First-principles data

NbPd₇ intermetallic (Fm3̄m, no. 225), at 3 GPa
functional: GFN1-xTB (tight binding)
G_VRH: 43.22 GPa
Young's modulus (Voigt–Reuss–Hill average): 118.7 GPa
elastic constant C11: 191.9 GPa
elastic constant C12: 138.3 GPa
elastic constant C44: 59.57 GPa
isotropic Poisson ratio (VRH): 0.373

ordered KTe₀.₇₅Se₀.₂₅ (Pm, no. 6)
functional: PET-OMat-S (machine-learned potential)
G_VRH: 6.70 GPa
Young's modulus (Voigt–Reuss–Hill average): 17.14 GPa
isotropic Poisson ratio (VRH): 0.279
polycrystalline longitudinal sound velocity: 2.475 km s⁻¹
v_t (polycrystal): 1.370 km s⁻¹
Debye temperature Θ_D from the average sound velocity: 137.7 K

Li₂ZnSiS₄ (I4̄, no. 82)
functional: GGA-PBEsol
G_VRH: 21.08 GPa
Young's modulus (Voigt–Reuss–Hill average): 55.16 GPa
elastic constant C11: 69.56 GPa
elastic constant C12: 30.87 GPa
elastic constant C13: 42.07 GPa

LiNiO₆I (P312, no. 149)
functional: PET-OMAD-S (machine-learned potential)
G_VRH: 28.15 GPa
Young's modulus (Voigt–Reuss–Hill average): 74.39 GPa
elastic constant C11: 223.4 GPa
elastic constant C12: 88.73 GPa
elastic constant C13: 18.23 GPa
elastic constant C33: 66.36 GPa